Tricarbonyl(2,3-dimethylbutadiene)ruthenium adsorbed on a full inhibitor layer of acetic acid (bound by AcOH + NH2* → C2H3O2* + NH3; 4.3 per nm²) on a-Si3N4 with 4.3 NH2/nm² and 4.3 NH/nm² (1.16 nm² cell) was studied in optB88-vdW//r²SCAN+rVV10 (remark: not checked against measurements; one patch of a glass that a learned potential made; the slab has a lower form), where its adsorption energy for molecular (undissociated) adsorption, negative if favorable equals -0.92 eV.

An O atom (bonded to 1 Ga and 3 Zn; 3.42 Å from the defect) at interstitial H (charge +1; as a hydroxyl; nearest metals Zn at 2.3 Å, Zn at 2.4 Å, Ga at 2.5 Å, Zn at 2.5 Å and Zn at 2.6 Å) in amorphous gallium-zinc oxide (1:2 Ga:Zn) was studied in r²SCAN (remark: such values missed their lab check; a learned potential made the glass; the sign means little, as η is near 1), where its ¹⁷O NMR quadrupolar coupling parameter C_Q equals -2.08 MHz and its quadrupolar asymmetry parameter ηQ equals 0.91.

Within harmonic transition-state theory on rev-vdW-DF2, *Nb(CO)2 → *Nb(CO) + *CO on the Si-terminated (10-12) facet of NbSi2 (remark: this method missed its lab check on barriers; the surface itself rearranges; the barrier may be too low, as DFT didn't follow the whole path) is found to have a log10(k_rev/s⁻¹) at 300 °C, per site at unit coverages of 7.0.

gaseous Ni(vtms)(CO)3 (vtms: vinyltrimethylsilane) was studied in PBE0-D3(BJ), where its min. d(Ni-C) (central atom–ligand) equals 1.781 Å, its max. Ni-C bond length (central atom to ligand) equals 2.147 Å, its intrinsic atomic orbital partial charge on the central nickel equals 0.70 e and its QTAIM atomic charge q(Ni) at the central atom equals 0.48 e.

the gas-phase ion-pair formation e⁻ + TaCl5 → TaCl4⁺ + Cl⁻ + e⁻ was studied in r²SCAN-D4//ωB97X-D3(BJ) (remark: not checked against measurements), where its 0 K thermochemical limit for the reaction equals 7.22 eV.

HfCp2Me2 adsorbed on Si(100)-(2×1), with one OH and one H on each dimer, and every OH on the same side of the row (coverage 0.85 per nm², intact) was studied in rev-vdW-DF2//r²SCAN+rVV10 (remark: not checked against measurements), where its adsorption energy E_ads (negative = exothermic) equals -0.71 eV.

N2 adsorbed on Ir(211) precovered with 11.0 F per nm² (1.09 nm² cell) was studied in rev-vdW-DF2 (remark: the layer rearranges into a higher form than its reference, and a lower one may exist), where its shortest interfacial N–Ir bond, adsorbate N to surface Ir equals 1.99 Å and its d(N–N) in the adsorbate equals 1.11 Å.

Within ωB97M-V without VV10//ωB97X-D3(BJ), gaseous SnHCl3 (name: trichlorohydridotin) is found to have a molecular dipole moment of 1.96 D.

Within r²SCAN, a Ga atom (bonded to 4 O; 3.56 Å from the defect) at interstitial H (charge +1; as a hydroxyl; nearest metals Ga at 2.4 Å, In at 2.7 Å, Zn at 2.9 Å, In at 2.9 Å and Zn at 3.2 Å) in low-density amorphous structure of InGaZnO4 at 4.75 grams per cubic centimetre (remark: such values missed their lab check; a learned potential made the glass) is found to have a ⁷¹Ga NMR quadrupolar coupling parameter C_Q of 14.8 MHz and a quadrupolar asymmetry parameter ηQ of 0.39.

Within r²SCAN+rVV10, the reaction F(g) → F(surface) on Ru(0001), with a quarter layer of O in hcp hollows (2×2), after adsorbing 11.9 F per nm² (1.01 nm² cell) (remark: this method missed its lab check; a rebuilt layer, which a real surface needn't reach) is found to have a mean energy change of the reaction on going from zero to this coverage of -3.67 eV.

RuCl4* on Al-terminated RuAl(100) was studied in rev-vdW-DF2, where its ΔE_ZPE,ads equals 0.04 eV, its net Bader charge of the adsorbate equals -2.73 e, its ΔΦ upon adsorption (1 adsorbate per 1.07 nm²) equals 1.18 eV and its top harmonic vibrational frequency of the adsorbed species equals 294 1/cm.

Ti_{i} in 2H-tungsten diselenide (P63/mmc, #194) was studied in DD-RSH-CAM, where its distance between Ti and its nearest neighbor Se in the +2 charge state equals 2.60 Å, its distance between Ti and its nearest neighbor Se in the +1 charge state equals 2.60 Å and its distance between Ti and its nearest neighbor Se in the 0 charge state equals 2.60 Å.

Within rev-vdW-DF2//r²SCAN+rVV10, a full inhibitor layer of hexanethiol (bound by HexSH + OH* → C6H13S* + H2O) on a-Al2O3 slab with 7.2 surface OH per nm² (1.11 nm² cell, 4.5 molecules per nm²) (remark: r2SCAN+rVV10 missed its lab check on layers' densities and losses; one patch of a glass that a learned potential made; the slab has a lower form) is found to have an average energy change of the reaction per molecule of -0.07 eV and a reaction energy for returning the most weakly bound molecule to the layer of -0.11 eV.

Within r²SCAN with semicore states, an O atom (bonded to 1 In and 2 Ga at 1.83 to 2.27 Å) in amorphous In-Ga-Zn oxide (In:Ga:Zn = 2:2:1) (defect-free, quenched sample 8) (remark: such values missed their lab check; a learned potential made the glass) is found to have a ¹⁷O NMR quadrupolar coupling parameter C_Q of 4.80 MHz.

The reaction C4H12NOSi* + H2O → C4H13NOSi + OH* at a full inhibitor layer of bis(dimethylamino)dimethylsilane (bound by SiMe2(NMe2)2 + H* → SiC4H12N* + C2H7N; 2.3 per nm²) on hydroxylated m-ZrO2(-111) with 4.5 bridging OH/nm² (1.33 nm² cell) was studied in ωB97M-V//r²SCAN+rVV10 (remark: r2SCAN+rVV10 missed its lab check on layers' densities and losses), where its final-state energy with products adsorbed, relative to reactants at infinite separation equals -0.14 eV, its reaction energy including product desorption, relative to the separated reactants equals 1.37 eV and its energy cost of desorbing the volatile by-product equals 1.52 eV.

Ca5Cu2Cd (I4/mcm) (r2SCAN structure) was studied in LAK + Boltzmann transport with a constant relaxation time (remark: the same calculation in r2SCAN missed its lab check on Hall coefficients for a constant mean free path; a component's sign depends on the scattering that is assumed), where its initial slope dρ_H/dB of the ordinary Hall resistivity for B ∥ a at 295 K (negative if electron-like) equals -4.83 ×10⁻¹⁰ m³/C, its ordinary Hall coefficient R0 in the low-field limit (T = 295 K, H ∥ c, negative for electrons) equals -3.19 ×10⁻¹⁰ m³/C and its ordinary Hall coefficient R0 in the weak-field limit at 295 K, averaged over directions (negative for electron-like carriers) equals -4.29 ×10⁻¹⁰ m³/C.

Within CCSD(T)//ωB97X-D3(BJ), the gas-phase dissociation BH3(NMe3) → BH3 + NMe3 (remark: not checked against measurements) is found to have a bond dissociation energy at 0 K of 1.58 eV.

Within r²SCAN (VASP), Zr on Si's site at the stacking fault (4,1) on (0001) in SiC (P63mc) (4H polytype, Zhdanov numbers counted towards the Si face, charge 0) is found to have a QTAIM charge of Zr in the site adjacent to the fault plane of 2.0 e, a minimum Zr–C separation for the site nearest the fault plane of 2.104 Å, a Zr off-site displacement (site nearest the fault plane) of 0.01 Å, a Bader charge on Zr in the bulk-like region far from the fault of 2.0 e, a d_min(Zr–C) far from the fault of 2.107 Å and an off-center displacement of Zr far from the fault of 0.07 Å.

Within r²SCAN+rVV10//rev-vdW-DF2, the reaction RhCl(PF3)2* + Si* → Rh(PF3)2* + SiCl* on Rh(111) precovered with 10.2 Si per nm² (1.57 nm² cell) (remark: the same calculation in rev-vdW-DF2 missed its lab check on clean surfaces' barriers; the clean surface's value is doubtful; the barrier may be too low, as DFT didn't follow the whole path; the slab's lower magnetic state isn't used; the clean surface's cell may differ in width) is found to have a difference in gas-referenced transition-state energy between the covered and clean surfaces (covered − clean) of 0.66 eV.

Within CCSD(T)//PBE0-D3(BJ), the gas-phase reaction LaCp3(PH3) → LaCp3 + PH3 (remark: not checked against measurements) is found to have a bond strength as the dissociation enthalpy at T = 298 K of 49.8 kJ mol⁻¹.

Within r²SCAN molecular dynamics, a recoiling N atom in hexagonal AlN (aluminum nitride) (P63mc, #186) (wurtzite structure, bonded to 4 Al, 192-atom cell at 0 K, kicked along [-0.37 1 -0.63 0.32], 20° from pointing at a bonded neighbour, on a line that passes 0.7 Å from the Al atom 1.8 Å ahead, one trajectory after a recoil of 39.1 eV) is found to have an excess potential energy over the defect-free crystal at t = 292.74 fs of 18.00 eV.

Within r²SCAN-D4//ωB97X-D3(BJ), gaseous Mo(SiH3O)(OH)Cl2 (remark: the singlet is spin-contaminated, so the true gap may be twice this) is found to have a ΔE(triplet → singlet) of 41.1 kJ mol⁻¹.

an isolated neutral Y–Bi atom pair (lowest electronic state found, classical scattering by the repulsive part of the potential, by centre-of-mass energy) was studied in scalar-relativistic MP2 (remark: not checked against measurements; less sure, as one determinant describes the pair poorly), where its diffusion cross section at 100 eV equals 5.97 Å², its diffusion cross section at 300 eV equals 3.73 Å², its diffusion cross section at 1000 eV equals 2.09 Å² and its diffusion cross section at 3000 eV equals 1.15 Å².

Ti(OH)3(NHTi(OH)3) + NH3 → 2 Ti(OH)3(NH2) in water (undissociated molecules at 1 mol/L in pure water, no explicit solvent) was studied in LC-ωPBE-D3(BJ)/SMD//B3LYP-D4 (remark: checked against only a few measurements), where its Gibbs free energy of reaction at 25 °C equals -65.0 kJ mol⁻¹.

hexagonal BiCuBa (P63/mmc, #194) (r2SCAN structure) was studied in r²SCAN + SOC + Boltzmann transport with a constant relaxation time (remark: the same calculation in r2SCAN missed its lab check on Hall coefficients for a constant mean free path; without dispersion, so weakly bound layers or chains may lie too far apart; its Fermi surface is small, so slight doping could change this greatly; it has a gap, or nearly one, in some functional, so may be no metal; so anisotropic that a polycrystal's value can lie far from the mean), where its initial slope dρ_H/dB of the ordinary Hall resistivity for B ∥ a at 295 K (negative if electron-like) equals 267 ×10⁻¹⁰ m³/C, its ordinary Hall coefficient R0 in the low-field limit (T = 295 K, H ∥ c, negative for electrons) equals 565 ×10⁻¹⁰ m³/C and its ordinary Hall coefficient R0 in the weak-field limit at 295 K, averaged over directions (negative for electron-like carriers) equals 366 ×10⁻¹⁰ m³/C.

an isolated pair of neutral C and W atoms (lowest electronic state found, positive if the W end is positive) was studied in scalar-relativistic r²SCAN, where its dipole moment with the atoms 0.2 Å apart equals 1.20 D, its dipole moment with the atoms 0.25 Å apart equals 1.39 D, its dipole moment with the atoms 0.3 Å apart equals 1.47 D, its dipole moment with the atoms 0.35 Å apart equals 1.23 D, its dipole moment with the atoms 0.4 Å apart equals 0.86 D and its dipole moment with the atoms 0.45 Å apart equals 0.74 D.

Within ωB97X-D3(BJ), gaseous SiH2(NH2)⁻ (singlet, anion of: amidodihydridosilicon) is found to have a charge on the Si atom from Hirshfeld population analysis (HPA) of -0.35 e, a min. Hirshfeld charge, single terminal H on central Si of -0.19 e, a max. Hirshfeld charge per terminal H on central Si of -0.17 e and a Hirshfeld charge on the NH2 ligand of -0.29 e.

Within HSE06 ΔSCF on r²SCAN geometries, an In atom (with a share of the trapped electrons; neighbours O at 2.10, 2.13 and 2.23 Å; nearest metal Zn at 2.61 Å; 4.19 Å from the defect) at an O vacancy holding one H (charge -1; as H on metal; the missing O was bonded to 3 In and 1 Zn; nearest metals In at 2.2 Å, In at 2.2 Å, Zn at 2.3 Å, In at 2.3 Å and Ga at 3.2 Å) in a-In–Ga–Zn–O with cation ratio In:Ga:Zn = 4:2:3 (remark: not checked against measurements; a learned potential made the glass; it may ionize in a larger cell; metals trap two of the electrons, and in HSE06 such forms are almost never as stable as charge +1; without the cell's charged background, about 0.2 eV higher per unit of positive charge) is found to have a ΔEB(In 3d) with respect to the pristine-film In average of -0.87 eV.

Within r²SCAN+rVV10 on rescaled rev-vdW-DF2 geometries, the IrSi(011) slab with one P atom substituted at the Ir site 3.5 Å below its Si-terminated surface (axes b < a < c) (remark: the same calculation in rev-vdW-DF2 missed its lab check on pure metals; a whole plane shifted sideways, so it may depend on the slab's size) is found to have a reaction energy of P-for-Ir substitution by PH3 gas, with 3/2 H2(g) and solid Ir as by-products of 1.95 eV.

Within RPBE + transition-state theory with a kT/h prefactor, an O vacancy near the interface of HfO2 on SiO2 on Si(001) (0.3 Å into the Si from interface 1, the upper (001) face of Si against SiO2, total charge 0, reaction: Si-Si + NH3 → Si-NH2 + H-Si) (remark: one path at one site in one model; not checked against measurements) is found to have a log10 of the ZPE-corrected forward rate constant in s⁻¹ at 125 °C of -33.0, a log10 of the ZPE-corrected forward rate constant in s⁻¹ at 400 °C of -14.0, a log10 of the reverse-reaction rate per second with zero-point vibrational energy correction, 125 °C of -1.5 and a log10 of the reverse-reaction rate per second with zero-point vibrational energy correction, 400 °C of 4.6.

the gas-phase dipolar dissociation e⁻ + Sc(SH) → Sc⁺ + SH⁻ + e⁻ was studied in PBE0-D3(BJ)//ωB97X-D3(BJ) (remark: not checked against measurements; a ground state's spin is unsure), where its 0 K thermochemical limit for the reaction equals 7.50 eV.

wurtzite-structure GaN containing 16.7 at.% calcium and 8.33 at.% niobium relative to total cations (stress-free, one quasi-random Ga36Ca8Nb4N48 cell, single domain) was studied in r²SCAN (remark: not checked against measurements), where its stress-form piezoelectric constant (e33) equals 0.98 C/m², its stress-form piezoelectric constant (e31) equals -0.40 C/m², its stress-form piezoelectric constant (e15) equals -0.29 C/m² and its effective piezoelectric stress coefficient e31,f of a clamped film equals -0.81 C/m².